We ran rev-vdW-DF2 on an antimony dopant on a tellurium site in SeTeZr (P-6m2) (25% Sb) and found that its a is 3.721 Å, its cell parameter along the c axis is 13.54 Å, its mean dopant-site bond length (CN = 3) is 3.076 Å and its volume change per atom is -2.247 %.

When the (100) facet of vanadium niobium oxide VNbO<sub>4</sub> (Imm2) (7.9 Å film) is calculated with GGA-PBEsol, the γ<sub>surf</sub> is 0.6 J/m².

When ordered AlP<sub>0.5</sub>As<sub>0.5</sub> (P3m1) is calculated with GGA-PBEsol, the a is 3.937 Å and the cell parameter along the c axis is 6.469 Å.

We ran WC on ScInN2 (P4/mmm) and found that its computed lowest direct bandgap is 0.713 eV.